Calculated properties

With r2SCAN ΔSCF, we obtain for an O atom (of a hydroxyl; neighbours Ga at 1.86 Å (which has 5 O), In at 2.26 Å (6 O); H at 0.982 Å; 0.98 Å from the defect) at interstitial H (charge +1; as a hydroxyl; nearest metals Ga at 2.3 Å, Ga at 2.5 Å, Ga at 2.7 Å, In at 2.9 Å and In at 3.1 Å) in amorphous In-Ga oxide (In:Ga = 1:5) (remark: a learned potential made the glass; without the cell's charged background, about 0.2 eV higher per unit of positive charge) a core-level O 1s binding-energy shift (relative to its element's mean in the defect-free film) of 0.70 eV. Calculations on the complex formed by a Si substitutional on B and a B-site vacancy in BN (boron nitride) (space group F-43m, no. 216) (charge -1, spin 1/2, about Cs symmetry, nucleus: B with 4 N at 1.52 to 1.58 Å, 1.52 Å from the atom with the most spin, mean of 2 alike) with PBEsol on HSE06 geometries yield an isotropic ¹¹B hyperfine coupling a of -12.9 MHz, an axial ¹¹B hyperfine coupling b (A∥ = a + 2b) of 2.34 MHz, a quadrupole coupling eQVzz/h of ¹¹B of 0.45 MHz and a net spin on the atom (in its Voronoi cell) of -0.001 electrons. Calculations on an In atom (bonded to 6 O and 1 H; to 6 O without the defect; 2.37 Å from the defect) at interstitial H (charge -1; as H on metal; nearest metals Ga at 1.6 Å, In at 2.4 Å, In at 3.1 Å, In at 3.3 Å and Ga at 3.6 Å) in indium gallium oxide (amorphous, 3 In per 1 Ga) with DFT-r2SCAN (remark: such values missed their lab check, which had only other elements; a learned potential made the glass; usually not the lowest form at this charge; includes a lasting rearrangement of the glass) yield a quadrupole coupling C_Q of ¹¹⁵In of -282 MHz and a field-gradient asymmetry η of 0.35. With HISS, we obtain for the complex formed by a Mg substitutional on Si and a P substitutional on Si in α-quartz silicon(IV) oxide (net spin moment: 0 μB for charge +1, 1 μB for charge 0, metastable defect configuration for charge 0) (remark: it has rearranged away from the named sites) a mass-weighted displacement ΔQ between the charge states (+1/0) of 12.38 amu^½ Å and a largest displacement of an atom between the charge states (+1/0) of 1.29 Å. Calculations on a surface Mo atom (bonded to 10 Mo, and to Br of the adsorbate; level with the adsorbate-free surface's top heavy atom; one of 6 alike) beside intact adsorbed TiBr4 on clean Mo(110) (adsorbate coverage of 0.89 per nm²) with r2SCAN on r2SCAN+rVV10 geometries (remark: partly dissociated, with a bond stretched by over 18%; at best metastable, as a reacted form is lower) yield a Bader charge of Mo (ground state) of 0.06 e, a Bader charge of Mo (with the core hole, counting its charge) of -0.36 e and a range of the initial-state Mo 3d5/2 shifts over the like atoms (highest less lowest) of 0.06 eV. Calculations on an O atom (bonded to 3 In and 1 Zn; 3.08 Å from the defect) at an O vacancy holding one H (charge +1; as H on metal; the missing O was bonded to 2 In and 1 Ga; nearest metals In at 2.0 Å, Ga at 2.0 Å, In at 2.1 Å, Ga at 3.2 Å and Zn at 3.6 Å) in amorphous multicomponent oxide with In, Ga and Zn cations in a mole ratio of 2:1:2 with DFT-r2SCAN (remark: such values missed their lab check; a learned potential made the glass; includes a lasting rearrangement of the glass) yield a quadrupole coupling C_Q of ¹⁷O of -1.34 MHz and a field-gradient asymmetry η of 0.48. Calculations on S migration by the vacancy mechanism in HfSiO4 (space group I41/amd) (path: the lowest for long-range travel, on O's site, paired with a vacancy of O, charge +2) with DFT-HSE06 (remark: not checked against measurements) yield a migration barrier of 2.51 eV, a migration volume (positive if pressure raises the barrier) of 4.7 Å³, a slope of the migration barrier with tensile biaxial strain in the (001) plane of -20 meV/%, a slope of the migration barrier with tensile strain under uniaxial stress along [100] (minimum over orientations) of -158 meV/% and a slope of the migration barrier with tensile strain under uniaxial stress along [100] (maximum over orientations) of 138 meV/%. Calculations on an O atom (bonded to 1 In and 2 Ga; 2.71 Å from the defect) at interstitial H (charge +1; as a hydroxyl; nearest metals Ga at 2.3 Å, Ga at 2.6 Å, In at 2.7 Å, Ga at 2.8 Å and In at 3.0 Å) in amorphous multicomponent oxide with In, Ga and Zn cations in a mole ratio of 1:2:1 with DFT-r2SCAN (remark: not checked against measurements; a learned potential made the glass; without the cell's charged background, about 0.2 eV higher per unit of positive charge; with the core hole its sign may differ) yield an initial-state O 1s binding-energy shift (relative to its element's mean in the defect-free film) of 0.10 eV and an initial-state O 1s binding-energy shift (relative to the same atom without the defect) of 0.26 eV. With LC-ωPBE-D3(BJ)/SMD//B3LYP-D4, we obtain for the aqueous cleavage of the Si-C bond of SiF3-CH2NH2 (a cluster model of a low-k film, as made or after a plasma) by water (3 additional explicit water molecules, pure water, associative mechanism) (remark: this method missed its lab check) a Gibbs energy barrier at 25 °C (largest rise from the reactants or any minimum reached first) of 137.7 kJ/mol and a log10 of the Eyring rate per bond in s⁻¹ (25 °C, in pure water) of -11.3. Calculations on the Cl adatom on freestanding monolayer 2H-WS2 under 2% biaxial tensile strain with DFT-HSE06 (remark: such sites, shapes and spins missed their lab check) yield a net spin moment (charge +1) of 0.0 μB, a distance from the Cl atom to its nearest neighbour, S (charge +1) of 2.01 Å, a height of the Cl atom above the sheet's outer atomic plane (charge +1) of 1.88 Å, a Bader charge of the Cl atom (charge +1) of -0.15 e, a net spin moment (charge 0) of 1 μB and a distance from the Cl atom to its nearest neighbour, S (charge 0) of 2.49 Å. Calculations on a polar Pca2_1 Hf0.5Zr0.5O2(001) slab between the (110) faces of two molybdenum electrodes shorted together (8 cation planes thick, ordered alloy, bcc Mo strained to fit the film, abrupt single-domain model, polarization counted from cubic fluorite, with Ti in place of all the outermost cations at its top interface, polarized toward the top interface) with r2SCAN+rVV10 (remark: not checked against measurements) yield an out-of-plane electric field in the film (negative if it opposes the polarization) of 2.9 MV/cm. With DFT-HSE06, we obtain for the complex formed by a Ca substitutional on Y and a F substitutional on O in cubic yttrium sesquioxide (lowest-energy configuration for each charge state) (remark: the supercell may bias an open shell's anisotropy; not checked against measurements) a lowest principal value of the elastic dipole (positive if it expands the crystal) (charge -1, Fermi level at the valence band top) of 3.5 eV, a middle principal value of the elastic dipole (positive if it expands the crystal) (charge -1, Fermi level at the valence band top) of 5.5 eV and a highest principal value of the elastic dipole (positive if it expands the crystal) (charge -1, Fermi level at the valence band top) of 6.1 eV. Calculations on an In atom (bonded to 5 O; 3.90 Å from the defect) at an O vacancy (charge +2; the missing O was bonded to 4 In; nearest metals In at 2.3 Å, In at 2.4 Å, In at 2.5 Å, In at 2.8 Å and In at 3.0 Å) in indium gallium oxide (amorphous, 2 In per 1 Ga) with DFT-r2SCAN (remark: not checked against measurements; a learned potential made the glass; without the cell's charged background, about 0.2 eV higher per unit of positive charge; with the core hole its sign may differ) yield an initial-state In 1s binding-energy shift (relative to its element's mean in the defect-free film) of 0.11 eV and an initial-state In 1s binding-energy shift (relative to the same atom without the defect) of 0.26 eV. With DD-PBE0 on HSE06 geometries, we obtain for Ni on Al's site in α-Al2O3 (space group R-3c) (charge -1, spin 1, about C3 symmetry, nucleus: Al with 6 O at 1.86 to 1.98 Å, 3.49 Å from the atom with the most spin, mean of 3 alike) (remark: the isotropic part lacks core polarization) an isotropic ²⁷Al hyperfine coupling a of 0.18 MHz and an axial ²⁷Al hyperfine coupling b (A∥ = a + 2b) of 0.47 MHz. With transition-state theory with Eckart tunneling on r2SCAN-D4//ωB97X-D3(BJ), we obtain for the gas-phase abstraction Rh(MeCp)(chd) + H → Rh(cyclo[CH2CHCHCHCHCH])(MeCp) + H2 (chd: 1,3-cyclohexadiene) (remark: not checked against measurements) a log10 of the rate constant in cm³ molecule⁻¹ s⁻¹ (100 °C, high-pressure limit) of -8.8, a log10 of the rate constant in cm³ molecule⁻¹ s⁻¹ (200 °C, high-pressure limit) of -9.0, a log10 of the rate constant in cm³ molecule⁻¹ s⁻¹ (300 °C, high-pressure limit) of -9.2 and a log10 of the rate constant in cm³ molecule⁻¹ s⁻¹ (400 °C, high-pressure limit) of -9.3. With r2SCAN+rVV10, we obtain for the etch step (*N)2(*NH)Si(OCH3) + HCl(g) → (*N)2(*NH)SiCl + CH3OH(g) (HCl replacing OCH3) on β-Si3N4(0001) with 6.0 NH2 and 6.0 NH per nm² (1.50 nm² cell) a zero-point correction to the reaction energy (from the separated reactants to the separated products) of 0.08 eV. With DFT-HSE06, we obtain for a regular Ge-Ge bond with added O near the interface of GeO2 on Ge(001) (located in Ge, interface 1 at a distance of 1.1 Å) (remark: one site in one model; not checked against measurements) a passivation reaction energy (negative if exothermic) exchanging atoms with O2 molecules (Fermi level at mid-gap of Ge) of -2.30 eV and a passivation reaction energy (negative if exothermic) from H2O, releasing H2 (Fermi level at mid-gap of Ge) of 0.32 eV. With DFT-HSE06, we obtain for the complex formed by a Si substitutional on Hf and a Zr substitutional on Hf in ferroelectric orthorhombic hafnium(IV) oxide (charge -1, spin 1/2, about C1 symmetry, nucleus: O with 1 Si at 1.68 Å and 2 Hf at 2.17 to 2.22 Å, 1.68 Å from the atom with the most spin) (remark: the electron may be partly the host's own) a principal ¹⁷O hyperfine value (smallest in size) of -56.5 MHz, a principal ¹⁷O hyperfine value (middle in size) of -57.4 MHz, a principal ¹⁷O hyperfine value (largest in size) of -88.9 MHz and a core-polarization part of the isotropic ¹⁷O hyperfine coupling of 7.42 MHz. With r2SCAN+rVV10, we obtain for an SnS-type monolayer of SiGeSeTe (Si and Te above, Ge and Se below) (uniform polarization reversal at fixed lattice, at the transition state) (remark: not checked against measurements) a Ge-Te distance (Ge with 5 neighbors) of 2.68 Å, a shortest Ge-Se distance (Ge with 5 neighbors) of 2.74 Å, a longest Ge-Se distance (Ge with 5 neighbors) of 3.19 Å, a Si-Se distance (Si with 5 neighbors) of 2.37 Å, a shortest Si-Te distance (Si with 5 neighbors) of 2.86 Å and a longest Si-Te distance (Si with 5 neighbors) of 3.10 Å. With DFT-HSE06, we obtain for the complex formed by a Fe substitutional on Ga and a Si substitutional on Ga in monoclinic gallium sesquioxide (charge +1, spin 5/2, on the Ga site with 4 O at a mean 1.84 Å and the Ga site with 6 O at a mean 2.00 Å, about Cs symmetry, nucleus: Ga with 4 O at 1.83 to 1.86 Å, 3.28 Å from the atom with the most spin, mean of 2 alike) (remark: the isotropic part lacks core polarization) an isotropic ⁶⁹Ga hyperfine coupling a of 4.52 MHz and an axial ⁶⁹Ga hyperfine coupling b (A∥ = a + 2b) of 0.74 MHz. Calculations on MoO2Cl2 + H2S → MoO(OH)(SH)Cl2 (addition, gas phase) with CCSD(T)//ωB97X-D3(BJ) (remark: not checked against measurements; its basis overbinds saddles with such heavy atoms, so the barrier is probably too low) yield an activation enthalpy at 298 K (from separated reactants, singlet path) of 93.5 kJ/mol. Calculations on an ordered monolayer of the carboxylic acid C7H5F9O2 (R-COOH → RCOO* + ½ H2, R = 1H,1H,2H,2H-perfluorohexyl) on clean Rh(111) (2.68 molecules/nm², 1 per cell) with rev-vdW-DF2 (remark: this kind of calculation missed its lab check; such tilts were far too large) yield a tilt of the tails from the surface normal of 58 degrees. Calculations on an ordered monolayer of the phosphonic acid C6H7O3P (R-PO(OH)2 → RPO3H* + ½ H2, R = phenyl) on bare Re(0001) (4.36 molecules per nm², 2 per cell) with optB88-vdW on rev-vdW-DF2 geometries (remark: this kind of calculation missed its lab check; such changes were mostly too negative; noisy by about 0.05 eV) yield a change in work function on coating of -2.65 eV. Calculations on the reaction Ni(EtCp)2* → Ni(cyclo[C(CHCH3)CHCHCHCH])(EtCp)* + H* on Al-terminated Ni2Al3(10-11) with rev-vdW-DF2 (remark: this method puts whole depositions too far uphill) yield a reaction energy (each species adsorbed separately) of -2.58 eV. Calculations on an O vacancy with added 2 F near the interface of SiO2 on relaxed Si0.5Ge0.5(001) (at a depth of 0.0 Å in amorphous SiO2 from interface 1) with HISS (remark: one site in one model; not checked against measurements) yield a passivation reaction energy (negative if exothermic) exchanging atoms with F2 molecules (Fermi level at mid-gap of Si0.5Ge0.5) of -8.55 eV and a passivation reaction energy (negative if exothermic) from 2 HF, releasing H2 (Fermi level at mid-gap of Si0.5Ge0.5) of -2.47 eV. Calculations on the reaction Ru(EtCp)2* → Ru(cyclo[C(CH2CH3)CCHCHCH])(EtCp)* + H* on Ru(10-15) precovered with 5.9 O per nm² (1.69 nm² cell) with harmonic transition-state theory on RPBE//rev-vdW-DF2 (remark: the layer rearranges into a higher form than its reference, and a lower one may exist; an adsorbate's ring lies on the surface, and has nearly left its metal; an adsorbed state may be short-lived; the search may have missed a lower arrangement of the layer; may be too fast, as any rise to the separated fragments isn't counted; the reactant is unbound in this method, so this means little) yield a log10 of the forward rate constant in s⁻¹ (200 °C) of 7.9, a log10 of the forward rate constant in s⁻¹ (300 °C) of 8.9 and a log10 of the forward rate constant in s⁻¹ (400 °C) of 9.6. Calculations on an O atom (bonded to 2 In and 1 Ga; 3.01 Å from the defect) at an O vacancy (charge +2; the missing O was bonded to 3 Ga; nearest metals Ga at 1.9 Å, Ga at 2.1 Å, Ga at 2.4 Å, Ga at 3.1 Å and In at 3.3 Å) in indium gallium oxide (amorphous, 1 In per 2 Ga) with LAK on r2SCAN geometries (remark: such values missed their lab check; a learned potential made the glass) yield a quadrupole coupling C_Q of ¹⁷O of 5.47 MHz. Calculations on an O vacancy with added H and F near the a-Al2O3/a-SiO2 interface (at a depth of 0.6 Å in amorphous Al2O3 from interface 1) with HISS (remark: one site in one model; includes a wider rearrangement of the stack; the same calculation in HSE06 missed its lab check) yield a transition level above valence band of amorphous Al2O3 (+2/0) of 3.81 eV. With rev-vdW-DF2, we obtain for *CH3CH(CH3)NCHCHNC(CH3)CH3 + *O → *CH3CH(CH3)NCHCNC(CH3)CH3 + *OH on Ni(111) (remark: this method missed its lab check) an activation barrier from the separately adsorbed reactants of 1.02 eV. Calculations on a short-circuited Ir(110)/Hf0.5Zr0.5O2(100)/Ir(110) capacitor with a tetragonal (P42/nmc) film (8 cation planes thick, ordered alloy, clamped to the polar phase's lattice, pseudocubic indices, fourfold axis in the plane along the polar phase's long axis, fcc Ir strained to fit the film, abrupt single-domain model) with PBEsol on r2SCAN+rVV10 geometries (remark: not checked against measurements) yield an energy relative to the same capacitor with a polar film of 51 meV per formula unit and a part of the energy relative to the polar capacitor that comes from the two interfaces and the field of -0.09 J/m². With r2SCAN+rVV10, we obtain for a Ge atom (in Cl3Ge; bonded to 3 Cl, and to O of the surface) of reacted GeCl4 (split into Cl3Ge (on O and Zr) and Cl (on Zr)) on bare monoclinic ZrO2(-111) (coverage 0.75 per nm²) (remark: other products may be lower) a shortest bond length Ge-Cl of 2.10 Å, a longest bond length Ge-Cl of 2.18 Å, a bond length Ge-O (to the surface) of 1.72 Å and a height above the adsorbate-free surface's top heavy atom of 1.7 Å. Calculations on the band of the symmetric N-H stretch of NH2 bonded to Si (the lower in wavenumber of 2 such; one mode per cell) at the reacting site after the step N-H* + MoO2Cl2 → N-MoO2Cl* + HCl on Si(100)-(2×1) with 0.5 ML NH2 and 0.5 ML H (one of each on every dimer, NH2 all on one side of the row) (in-plane cell area of 1.2 nm²) with DFT-PBEsol (remark: not checked against measurements; the product may have lower forms) yield an infrared intensity (per cell, field normal to the surface) of 2.6 km/mol.